First-principles data

DFT-r2SCAN predicts that Li₂SeO₄·H₂O (space group P2₁) has a theoretical density of 2.60 g/cc, an energy above the lowest-energy combination of other phases of 2 meV/atom and a crystal binding energy relative to isolated atoms of 3.87 eV atom⁻¹. Experimentally, it has a density of 2.56 g/cm³ (monoclinic).
r2SCAN+rVV10 gives Ba₂N₂Zn (space group I4/mmm) a theoretical density of 5.52 g/cc, an energy above the lowest-energy combination of other phases of -70 meV/atom and a crystal binding energy relative to isolated atoms of 3.81 eV atom⁻¹.